Calculated properties

| Formula | Symmetry | Case | Method | Remark | Result |
|---|---|---|---|---|---|
| regular Al-O bond near the interface of Al2O3 on Ge(001) | - | 0.9 Å into the amorphous Al2O3 from interface 1, the upper (001) face of Ge against Al2O3, total charge 0, reaction: Al-O + H2 → Al-H + H-O | RPBE + transition-state theory with a kT/h prefactor | one path at one site in one model; not checked against measurements | log10 of the zero-point-corrected forward rate per second (at 125 °C) -17.7; log10 of the zero-point-corrected forward rate per second (at 400 °C) -5.0 |
| Ni₂Al₃ (amorphous) | - | quenched from the melt | DFT-PBEsol | a learned potential made the glass | typical distance from Ni to the nearest Ni 2.53 Å; typical distance from Ni to the nearest Al 2.37 Å; typical distance from Al to the nearest Al 2.65 Å |
| Ru | P63/mmc | step along [1-210] (that of faces tilted towards (10-10)) on the (10-11) surface, unreconstructed, terrace ending in a close pair of planes, one layer high, from the vicinal (30-32) surface with terraces 13.4 Å wide, lowest-energy edge termination in PBEsol, whose least coordinated atom is Ru with 8 neighbours, mean over the Ru atoms with 9 neighbours within 3.15 Å | DFT-PBEsol | - | outward displacement from the bulk site (normal to the vicinal surface) -0.06 Å; mean change in its bond lengths from the bulk -0.9 %; centre of its occupied d states (relative to the Fermi level) -2.73 eV |
| the gas-phase oxidative addition Pt(CH3)2(CO)2 + HCl → PtH(CH3)2Cl(CO)2 | - | - | transition-state theory with Eckart tunneling on PW6B95-D3(BJ)//ωB97X-D3(BJ) | the same calculation in ωB97M-V missed its lab check on rates; may be far slower at low pressure | log10 of the rate constant in cm³ molecule⁻¹ s⁻¹ (100 °C, high-pressure limit) -37.2; log10 of the rate constant in cm³ molecule⁻¹ s⁻¹ (200 °C, high-pressure limit) -32.2; log10 of the rate constant in cm³ molecule⁻¹ s⁻¹ (300 °C, high-pressure limit) -28.8; log10 of the rate constant in cm³ molecule⁻¹ s⁻¹ (400 °C, high-pressure limit) -26.5 |
| Rh | Fm3̄m, no. 225 | migration of a substitutional Sb impurity atom into a neighboring V_Rh, jump vector (0, 0.5, 0.5) in fractional coordinates, jump length 2.69 Å | DFT-r2SCAN | not checked against measurements | energy barrier 0.88 eV |
| the aqueous cleavage of the Si-Si bond of SiH2(OH)-Si(GeH3)3 (a cluster model of SiGe) by HF2⁻ | - | 3 further explicit waters, etchant at 1 mol/L, associative path | ωB97M-V/SMD//B3LYP-D4 | this method missed its lab check | electronic energy of the reactant complex relative to the separated reactants -38.8 kJ/mol; electronic energy of the first transition state relative to the separated reactants (Si-F forms) -15.6 kJ/mol; electronic energy of the first intermediate relative to the separated reactants (adduct) -39.6 kJ/mol; electronic energy of the second transition state relative to the separated reactants (Si-Si breaks) -31.0 kJ/mol; electronic energy of the second intermediate relative to the separated reactants (with the bond broken and a new group on the center) -40.2 kJ/mol; electronic energy of the third transition state relative to the separated reactants (H transfer) -24.4 kJ/mol |
| an isolated pair of neutral Ge and Ag atoms | - | lowest electronic state found, spin-unrestricted | scalar-relativistic r²SCAN | - | expectation value of S² (0.7 Å apart) 0.76; expectation value of S² (0.8 Å apart) 0.76; expectation value of S² (0.9 Å apart) 0.76; expectation value of S² (1 Å apart) 3.76; expectation value of S² (1.1 Å apart) 3.76; expectation value of S² (1.2 Å apart) 3.76 |
| gaseous SbHBr2 | - | name: dibromohydridoantimony | binary-encounter-Bethe (BEB) theory on Hartree-Fock orbitals with an ωB97M-V threshold | not checked against measurements | electron-impact ionization rate coefficient (Maxwellian electrons, kT = 2 eV) 4.3e-16 m³/s; electron-impact ionization rate coefficient (Maxwellian electrons, kT = 3 eV) 3.5e-15 m³/s; electron-impact ionization rate coefficient (Maxwellian electrons, kT = 5 eV) 2.2e-14 m³/s; electron-impact ionization rate coefficient (Maxwellian electrons, kT = 10 eV) 1e-13 m³/s |
| gaseous HfI3⁻ | - | anion of: hafnium triiodide | ωB97M-V//ωB97X-D3(BJ) | a ground state's spin is unsure; spin-contaminated | ground-state spin multiplicity 1 |
| CHCHCHCHCCCHCH adspecies on the Si-terminated (011) surface of IrSi (cell axes b < a < c) | - | - | rev-vdW-DF2 | - | net Bader charge on the adsorbate -2.67 e; work function change on adsorption (one adsorbate per 1.57 nm²) -0.40 eV; highest harmonic wavenumber of the adsorbate 3059 cm-1 |
| amorphous SiO₂ with 1.4 free OH groups per nm² | - | one impact of a neutral 50 eV Ar atom, incident at 30° from the normal, on a line that passes 1.84 Å from O 1.0 Å below the top and 1.53 Å from O 2.8 Å below the top, slab at 0 K | r²SCAN molecular dynamics | not checked against measurements; the slab is thin for this impact; one trajectory, not a mean; a learned potential made the glass | number of the slab's bonds left broken 0.00 |
| Ir_6 on clean W-terminated WC(0001) | - | lowest-energy structure found, unreacted with the surface | DFT-PBEsol | the same calculation in r2SCAN+rVV10 missed its lab check; a larger cell may hold a lower, longer shape | binding energy per atom against isolated adatoms (positive if bound) 0.36 eV; energy to detach one atom as an isolated adatom 0.77 eV; energy per atom relative to the bulk metal -0.09 eV; binding energy per atom against free atoms (positive if bound) 8.47 eV; energy to split into adsorbed clusters of 4 and 2 atoms 1.10 eV; energy to split into adsorbed clusters of 3 and 3 atoms 0.88 eV |